{"compound": "4H-SiC", "space_group": "P63mc", "system": "B on C's site next to interstitial H, 4H polytype, charge -1, spin 1/2, on the quasi-cubic site of C, about Cs symmetry, nucleus: Si with 1 H at 1.68 Å, 3 C at 1.87 to 1.90 Å and 1 B at 1.98 Å, 1.68 Å from the atom with the most spin", "method": "DFT-HSE06", "remark": "this charge is never the stable one", "Voronoi spin population of the atom [electrons]": 0.053, "spin-up minus spin-down s occupation in the atom's PAW sphere [electrons]": 0.005, "integrated p spin density inside the atomic PAW sphere [electrons]": 0.013, "d contribution to the site's PAW-sphere spin magnetisation [electrons]": 0.015}
{"compound": "periodic (001) heterostructure of rutile-structured TiO2 and ZrO2", "system": "3 and 1 cation planes in turn, stress-free, space group Imma, the ideal rutile cell's axes a ≤ b", "method": "PBEsol on r2SCAN+rVV10 geometries", "remark": "not checked against measurements", "average BEC of Ti along a [e]": 5.77, "site-averaged b-axis Born effective charge of titanium [e]": 5.77, "Born effective charge along c averaged over all Ti ions [e]": 6.98, "average BEC of Zr along a [e]": 5.82, "site-averaged b-axis Born effective charge of zirconium [e]": 5.82, "Born effective charge along c averaged over all Zr ions [e]": 7.19}
{"compound": "gaseous SiCl(OEt)⁺", "system": "doublet, cation of: chloro(ethoxo)silicon", "method": "ωB97X-D3(BJ)", "E_ZPE [eV]": 1.989}
{"compound": "amorphous Al2O3 film surface with an areal OH density of 7.2/nm²", "system": "Mo(CO)6 adsorbed on a full inhibitor layer of isopropanol (bound by iPrOH + OH* → C3H7O* + H2O; 3.6 per nm²), less one molecule per cell,, lateral cell area: 1.11 nm²", "method": "rev-vdW-DF2//r2SCAN+rVV10", "remark": "not checked against measurements; one patch of a glass that a learned potential made; the slab has a lower form", "non-dissociative adsorption energy (negative if bound) [eV]": -0.49}
{"compound": "cubic Y2O3", "system": "Va_Y, charge +2, spin 3/2, on the Y site with 6 O at a mean 2.28 Å, about C2 symmetry, nucleus: Y with 6 O at 2.22 to 2.32 Å, 2.29 Å from the atom with the most spin, mean of 2 alike", "method": "PBEsol on HSE06 geometries", "remark": "the state is in doubt; the ground state is unsure", "Voronoi spin population of the atom [electrons]": -0.010}
{"compound": "amorphous In-Zn oxide (In:Zn = 1:1)", "system": "O atom (bonded to 3 In and 1 Zn; 3.46 Å from the defect) at interstitial H (charge -1; as H on metal; nearest metals In at 1.7 Å, In at 1.9 Å, In at 2.7 Å, In at 2.8 Å and In at 3.4 Å)", "method": "LAK on r2SCAN geometries", "remark": "such values missed their lab check; a learned potential made the glass; usually not the lowest form at this charge", "¹⁷O quadrupolar coupling constant C_Q [MHz]": -1.24}
{"compound": "clean C54 TiSi2(001) surface", "system": "surface Ti atom (bonded to 8 Si, and to N of the adsorbate; 0.1 Å below the adsorbate-free surface's top heavy atom) beside reacted N2O (split into N2 (on Ti) and O (on Si and Ti)), coverage = 0.64/nm2", "method": "PBEsol ΔSCF on r2SCAN+rVV10 geometries", "remark": "its lab check passed, but had no case like this; the thin slab distorts; the surface is metastable, as it has a lower form; other products may be lower", "Ti 2p3/2 core-level shift with respect to the substrate line [eV]": 0.25}
{"compound": "stepped Si(001)-(2×1) with rebonded SB steps, H-terminated except at the reaction site", "system": "reaction PH3(g) → PH2* + H* (dissociative adsorption) at two neighbouring rebonded atoms at a step's foot (bare Si and bare Si), 4.73 nm² slab cell", "method": "RPBE//r2SCAN+rVV10", "remark": "r2SCAN+rVV10 missed its lab check on barriers", "surface reaction barrier from the adsorbed reactant, E_act [eV]": 0.06, "transition-state energy relative to the separated reactants [eV]": -0.57, "reverse barrier [eV]": 1.60}
{"compound": "an O vacancy with added H near the interface of SiO2 on the polar faces of GaN", "system": "0.7 Å into the amorphous SiO2 from interface 1, the Ga face, (0001), of GaN against SiO2", "method": "HISS", "remark": "one site in one model; a metastable level in HSE06; the same calculation in HSE06 missed its lab check", "Et − Ev (+1/0), GaN [eV]": 3.31}
{"compound": "gas-phase dissociation BCl2(OPh)⁻ → BCl2 + OPh⁻", "method": "ωB97M-V//ωB97X-D3(BJ)", "remark": "not checked against measurements", "0 K dissociation energy [eV]": 2.82}
{"compound": "H_i in a-In-Zn-O (In:Zn = 2:1)", "system": "structure 7, 168 atoms per cell", "method": "HISS + transition-state theory with r2SCAN prefactors", "remark": "a learned potential made the glass; the activation energy is too high, to judge by measurements; the highest saddle's energy is only estimated", "log10(D [cm²/s]) (q = +1, T = 100 °C)": -19.1, "log10(D [cm²/s]) (q = +1, T = 200 °C)": -15.2, "log10(D [cm²/s]) (q = +1, T = 300 °C)": -12.7, "log10(D [cm²/s]) (q = +1, T = 400 °C)": -11.0}
{"compound": "bare Ru(0001)", "system": "(cyclopentadienyl)tris(dimethylamido)hafnium adsorbed on a full inhibitor layer of C6H6 (bound by C6H6 → C6H6*; 2.5 per nm²), 1.57 nm² cell", "method": "transition-state theory on optB88-vdW//r2SCAN+rVV10", "remark": "not checked against measurements; with estimated vibrations", "Arrhenius activation energy for molecular desorption (250 °C) [eV]": 0.84, "lg(k_des/s⁻¹), molecular desorption, T = 150 °C": 9.1, "lg(k_des/s⁻¹), molecular desorption, T = 250 °C": 11.0, "lg(k_des/s⁻¹), molecular desorption, T = 350 °C": 12.3}
{"compound": "gaseous BBr3(CO)", "system": "name: tribromo(carbonyl)boron", "method": "ωB97X-D3(BJ)", "E_ZPE [eV]": 0.398, "lowest harmonic vibrational frequency [1/cm]": 81, "highest harmonic frequency [1/cm]": 2309}
{"compound": "amorphous HfO2 film surface with an areal OH density of 6.7/nm²", "system": "1,3-dimethylimidazol-2-ylidene adsorbed, lateral cell area: 1.19 nm²", "method": "r2SCAN+rVV10", "remark": "one patch of a glass that a learned potential made", "d(C_ads–Hf_surf), shortest [angstrom]": 2.48, "total Bader charge of the adsorbed molecule [e]": 0.09}
{"compound": "a-InGaZnO4 (low density, 4.75 g/cc)", "system": "Zn atom (bonded to 4 O; 3.86 Å from the defect) at an O vacancy holding one H (charge -1; as H on metal; the missing O was bonded to 2 In and 1 Zn; nearest metals Zn at 1.8 Å, In at 2.3 Å, In at 2.3 Å, Ga at 3.2 Å and Ga at 3.7 Å)", "method": "DFT-r2SCAN", "remark": "not checked against measurements; a learned potential made the glass; metals trap two of the electrons, and in HSE06 such forms are almost never as stable as charge +1; without the cell's charged background, about 0.2 eV higher per unit of positive charge; with the core hole its sign may differ", "initial-state ΔBE(Zn 1s) vs. the Zn mean in the defect-free film [eV]": -1.03, "initial-state contribution to the Zn 1s binding energy shift, referenced to the same atom with no defect present [eV]": -0.26}
{"compound": "HfCl4 adsorbed on hydroxylated monoclinic ZrO2(001), with 7.5 bridging OH per nm²", "system": "coverage 0.93 per nm², intact", "method": "ωB97M-V//r2SCAN+rVV10", "remark": "not checked against measurements", "electronic adsorption energy ΔE_ads, exothermic negative [eV]": -2.97}
{"compound": "isolated neutral H–Sb atom pair", "system": "lowest unrestricted SCF solution located", "method": "scalar-relativistic r2SCAN", "⟨S²⟩ value at R = 0.6 Å": 2.01, "⟨S²⟩ value at R = 0.7 Å": 2.01, "⟨S²⟩ value at R = 0.8 Å": 2.01, "⟨S²⟩ value at R = 0.9 Å": 2.01, "⟨S²⟩ value at R = 1 Å": 2.01, "⟨S²⟩ value at R = 1.1 Å": 2.01}
{"compound": "amorphous InZnO_x (In/Zn = 1/2)", "system": "O atom (neighbours In at 2.04 Å (which has 4 O), Zn at 2.05 Å (5 O), Zn at 2.06 Å (4 O), In at 2.20 Å (4 O); 2.32 Å from the defect) at an O vacancy holding one H (charge +1; as H on metal; the missing O was bonded to 4 In; nearest metals In at 1.9 Å, In at 2.2 Å, In at 2.5 Å, Zn at 2.9 Å and In at 2.9 Å)", "method": "r2SCAN ΔSCF", "remark": "not checked against measurements; a learned potential made the glass; without the cell's charged background, about 0.2 eV higher per unit of positive charge", "ΔEB(O 1s) with respect to the pristine-film O average [eV]": 0.40}
{"compound": "interstitial O at the coincidence interface of NiAl(110) with Ta-terminated WC-type TaN(0001)", "system": "energetically preferred site, 1.51 nm² of interface per solute atom, 13:20 surface cells matched at 16.1°, mismatch strain of 1.5% and -0.6% taken up by TaN", "method": "DFT-r2SCAN", "remark": "an idealized interface, with no sites tried inside the TaN", "shortest O-Al distance from the solute [angstrom]": 1.85, "shortest O-Ta distance from the solute [angstrom]": 2.06, "shortest O-Ni distance from the solute [angstrom]": 2.08, "QTAIM charge of the O solute [e]": -1.48, "volume of the Voronoi polyhedron around the O solute [Å^3]": 9.8}
{"compound": "InRhLu", "space_group": "Pnma, #62", "system": "r²SCAN meta-GGA geometry, axes labelled c, a, b from longest to shortest", "method": "LAK + Boltzmann transport with a constant mean free path", "remark": "not checked against measurements", "Δρ⊥/ρ0 (orbital, averaged over three axes, Bλ = 100 T·nm) [%]": 1.9, "Δρ⊥/ρ0 (orbital, averaged over three axes, Bλ = 1000 T·nm) [%]": 46, "orbital Δρ∥/ρ0 averaged over three axes at Bℓ = 100 T·nm [%]": 1.1, "orbital Δρ∥/ρ0 averaged over three axes at Bℓ = 1000 T·nm [%]": 22}
{"compound": "the reaction SiClF* → SiF* + Cl* on Si-terminated tetragonal WSi2(112)", "method": "RPBE//rev-vdW-DF2", "activation energy (Ea) relative to the adsorbed reactant state [eV]": 0.34}
{"compound": "hydroxyl-terminated hexagonal La2O3(0001) with a surface OH density of 10.0 nm⁻²", "system": "reaction O-H* + O-Hf(NEtMe)3* → (O)2Hf(NEtMe)2* + HNEtMe (later ligand exchange; following O-H* + Hf(NEtMe)4 → O-Hf(NEtMe)3* + HNEtMe; the grafted Hf is bonded to one O and one OH of the surface), 1.20 nm² slab cell", "method": "transition-state theory on HSE06-D3(BJ)//r2SCAN+rVV10", "remark": "r2SCAN+rVV10 missed its lab check on barriers", "base-10 logarithm of the barrier-crossing rate constant in s⁻¹ at 100 °C": 10.6, "base-10 logarithm of the barrier-crossing rate constant in s⁻¹ at 200 °C": 11.1, "base-10 logarithm of the barrier-crossing rate constant in s⁻¹ at 300 °C": 11.4, "base-10 logarithm of the barrier-crossing rate constant in s⁻¹ at 400 °C": 11.6}
{"compound": "amorphous oxide with a metal composition of In:Ga:Zn = 3:1:2", "system": "Zn atom (bonded to 4 O; 3.94 Å from the defect) at interstitial H (charge -1; as a hydroxyl; nearest metals Ga at 2.3 Å, In at 2.7 Å, In at 2.7 Å, Zn at 3.1 Å and In at 3.2 Å)", "method": "LAK on r2SCAN geometries", "remark": "such values missed their lab check; a learned potential made the glass; metals trap two of the electrons, and in HSE06 such forms are almost never as stable as charge +1; includes a lasting rearrangement of the glass; the sign means little, as η is near 1", "nuclear quadrupole coupling constant C_Q of ⁶⁷Zn [MHz]": 20.9}
{"compound": "AlNi", "space_group": "Pm-3m, #221", "system": "S_i", "method": "RPBE", "remark": "not checked against measurements; may not be converged with the cell's size", "formation energy relative to the most stable S site in the extreme Ni-rich limit, where a native defect has zero formation energy [eV]": 2.29, "formation energy relative to the most stable S site in the extreme Al-rich limit, where a native defect has zero formation energy [eV]": 2.29, "E_f − E_f,min for S sites at mid-range chemical potentials [eV]": 1.84}
{"compound": "trigonal Te", "space_group": "P3121", "system": "interstitial W, in the growth that favours it most, with chemical potentials relative to the elements of -0.34 eV for W", "method": "r2SCAN+rVV10 with HSE06 band edges", "remark": "an unsure finite-size correction; a lower state may be missing; not checked against measurements", "energy of formation for net charge +3 with the electron chemical potential at the VBM [eV]": 2.44, "energy of formation for net charge +2 with the electron chemical potential at the VBM [eV]": 2.58, "energy of formation for net charge +1 with the electron chemical potential at the VBM [eV]": 2.84, "energy of formation for net charge 0 with the electron chemical potential at the VBM [eV]": 3.20, "energy of formation for net charge -1 with the electron chemical potential at the VBM [eV]": 3.80, "defect formation energy with EF halfway between the VBM and CBM [eV]": 3.15}
{"compound": "ethanethiol adsorbed on clean GaN(10-10)", "system": "molecularly adsorbed at 1.01 per nm²", "method": "ωB97M-V//r2SCAN+rVV10", "remark": "not checked against measurements; at best metastable, as a reacted form is lower in r2SCAN+rVV10", "electronic adsorption energy ΔE_ads, exothermic negative [eV]": -1.28}
{"compound": "near-interface O vacancy with 2 N substituting for 2 adjacent O in model 2 of a-SiO2 on a-InGaZnO4", "system": "depth in a-InGaZnO4 = 2.3 Å, relative to interface 1", "method": "DFT-r2SCAN", "remark": "one site in one model; the glass itself may hold the carrier; a nearby site is lower; a lower state of another sort isn't counted; the defect moves or rebonds away from this site; includes a wider rearrangement of the stack; an unsure charge correction; its depth differs with its charge; the same calculation in HSE06 missed its lab check", "(+4/0) charge transition level above the a-InGaZnO4 VBM [eV]": 1.46}
{"compound": "reaction TiCl2(NH2)(g) + e⁻ → TiCl2(g) + NH2⁺(g) + 2e⁻", "method": "r2SCAN-D4//ωB97X-D3(BJ)", "remark": "not checked against measurements", "thermochemical threshold Eth(0 K) [eV]": 15.00}
{"compound": "C at the Mo Σ3 (112) symmetric tilt GB with [1-10] tilt axis (bcc)", "system": "one solute per 0.73 nm² of boundary area", "method": "DFT-PBEsol", "remark": "only its sign in r2SCAN was checked against measurements", "ΔW_sep per solute atom (Rice-Wang), solute at the most stable site of either fracture surface, negative for embrittlement [eV]": -0.19}
{"compound": "the gas-phase dissociation GeMeF3 → GeF3 + CH3", "method": "PBE0-D3(BJ)//ωB97X-D3(BJ)", "remark": "not checked against measurements", "BDE at 0 K [eV]": 3.58}
{"compound": "clean NiSi(010) slab (Miller indices referred to the Pnma cell with b shortest)", "system": "Cl atom (bonded to Ti, and to Si of the surface; one of 2 alike) of intact adsorbed TiCl4, coverage = 0.89/nm2", "method": "r2SCAN ΔSCF on r2SCAN+rVV10 geometries", "remark": "its lab check passed, but had no case like this; the thin slab distorts; the surface is metastable, as it has a lower form; may be in another magnetic state; at best metastable, as a reacted form is lower", "Cl 2p3/2 core-level binding energy relative to EF (calibrated against one experimental peak) [eV]": 199.07}
{"compound": "alpha-quartz SiO2", "system": "(S_O + Al_Si) complex, defect charge of +1", "method": "DFT-r2SCAN", "remark": "such values missed their lab check", "initial-state ΔEB(O 1s), defective minus perfect crystal, for a single atom 4.1 Å from the defect centre (highest signed value of 3 site types there) [eV]": 1.29, "initial-state Si 2p core-level binding energy shift relative to the pristine crystal for an atom 4.3 Å from the defect center [eV]": 1.46, "initial-state O 1s core-level binding energy shift relative to the pristine crystal for an atom 4.4 Å from the defect center [eV]": 0.62, "initial-state Si 2p core-level binding energy shift relative to the pristine crystal for an atom 4.4 Å from the defect center [eV]": 1.45, "initial-state O 1s core-level binding energy shift relative to the pristine crystal for an atom 5.8 Å from the defect center [eV]": 1.13}